Calculated properties

r²SCAN+rVV10 run on tetragonal P4mm PbZr₀.₅Ti₀.₅O₃(001) ferroelectric capacitor with Rh(001) electrodes under short-circuit boundary conditions, 17 cation planes thick, ending in (Zr,Ti)O2, ordered alloy, fcc Rh strained to fit the film, abrupt single-domain model, planes counted from the interface that the polarization points away from (remark: not checked against measurements; the electrode is strained by up to 6.0%) finished: layer-averaged cation Bader charge (cation layer 13) = 2.46 e, layer-averaged cation Bader charge (cation layer 14) = 1.40 e, layer-averaged cation Bader charge (cation layer 15) = 2.46 e, layer-averaged cation Bader charge (cation layer 16) = 1.38 e, layer-averaged cation Bader charge (cation layer 17) = 2.23 e